{"formula": "ScHf3Se8", "sg": "C2/m", "xc": "r²SCAN+rVV10", "formation energy [eV per atom]": -1.52}
{"formula": "Ba3Ta4O12", "sg": "Im-3m, #229", "xc": "DFT-r2SCAN", "formation energy [eV per atom]": -3.21}
{"formula": "HfxTi1−xS3 (x = 0.5)", "sg": "P2_1/m, #11", "case": "chemically disordered alloy", "xc": "r²SCAN+rVV10", "formation energy [eV per atom]": -1.27}
{"formula": "RhAl1−xZnx (x = 0.5)", "sg": "Pm-3m, #221", "case": "chemically disordered alloy", "xc": "DFT-r2SCAN", "formation energy [eV per atom]": -0.86}